Computed values

compound, case, functional, mean Bader charge of Mn [e], mean Bader charge of Hf [e], mean Bader charge of O [e]
HfO2 (polar orthorhombic Pca2₁) doped with Mn on 6.25% of the cation sublattice and charge-balanced by vacancies on 3.12% of O sites, "zero stress, one Hf30Mn2O62 special quasirandom structure (SQS)", r2SCAN+rVV10, 1.50, 2.72, -1.37